{"formula": "WPtAu(1 1 0) surface", "sg": "P4/nmm", "case": "9.8 Å slab", "xc": "vdW-DF3-opt2", "work function Φ [eV]": 5.19}
{"formula": "ordered Hf0.5Ti0.5Se2", "sg": "Imma", "xc": "r²SCAN", "a [Å]": 7.335, "cell length b [Å]": 7.570, "unit-cell parameter c [Å]": 10.52, "theoretical density [g/cm^3]": 6.166, "average distance from each atom to its closest neighbor [Å]": 2.594, "minimum interatomic distance [Å]": 2.578}
{"formula": "BaZnSn", "sg": "P63/mmc", "case": "Al_Zn, site fraction 1/8", "xc": "r²SCAN", "substitution energy E_sub [eV]": 0.20}
{"formula": "ordered Ga0.375Al0.625P0.875As0.125", "sg": "R3m", "case": "neutral V_Ga (site 2 of 3), relative to the pure elements, supercell of 48 atoms", "xc": "r²SCAN", "formation energy E_f [eV]": 5.10}
{"formula": "ordered Ba0.5Sr0.5(0 0 1) surface", "sg": "I41/amd", "case": "9.6 Å slab", "xc": "WC", "calculated band gap [eV]": 0.00}
{"formula": "Co2Ag", "sg": "P-3m1", "xc": "PBEsol", "min. optical phonon freq. at Γ (imag. as negative) [cm⁻¹]": 44.01}
{"formula": "SrMg2As2", "sg": "P-3m1", "case": "(11-20) surface, 4.4 Å film", "xc": "vdW-DF-cx", "calculated minimum direct energy gap [eV]": 1.682}
{"formula": "MnCo", "sg": "P-3m1", "case": "(10-10) surface, 8.5 Å film", "xc": "PET-OMat-S (machine-learned potential)", "E_surf [J/m^2]": 2.51}
{"formula": "La3CuGeS7", "sg": "P63", "xc": "r2SCAN+D3(BJ)-ATM", "ΔH_f [eV/atom]": -1.89}
{"formula": "ordered Ga0.125Al0.875Sb", "sg": "P3m1", "case": "In_Al (site 3 of 7), site fraction 1/21", "xc": "BEEF-vdW", "remark": "doubtful: it includes the strain energy of another functional's geometry", "substitution energy E_sub [eV]": 0.19}
{"formula": "VPdAu(1 1 0) surface", "sg": "I4mm", "case": "3.9 Å slab", "xc": "r²SCAN", "remark": "doubtful", "work function Φ [eV]": 4.61}
{"formula": "HfTaTe", "sg": "P4/nmm", "xc": "r2SCAN+D3(BJ)", "remark": "doubtful", "density of states N(E) averaged over approximately E_F ± 0.4 eV [states/eV per atom]": 0.575}
{"formula": "CaRuO4", "sg": "I41", "case": "neutral Ca interstitial, 24-atom cell, from the pure elements", "xc": "r²SCAN", "formation energy E_f [eV]": -2.97}
{"formula": "Fe5Co3NiPd", "sg": "Cm", "xc": "r²SCAN", "magnetic moment per atom [Bohr magnetons per atom]": 2.17}
{"formula": "Rh3Pt7", "case": "(100) film, ~14 Å slab cut parallel to {110} of the cubic parent structure, with Pd occupying the outermost Pt sites", "xc": "HSE06", "density of states N(E) averaged over approximately E_F ± 0.2 eV [states/eV per atom]": 1.103}
{"formula": "TaRuRhGa(1 0 0) surface", "sg": "I-4m2", "case": "4.1 Å slab", "xc": "r²SCAN", "E_surf [J/m^2]": 2.40}